First-principles data

rMS-RPBEl run on InAl3N3Sb (Pm), fixed InAl3N3As cell finished: density of states within about 0.2 eV of the Fermi level = 0.150 states/eV per atom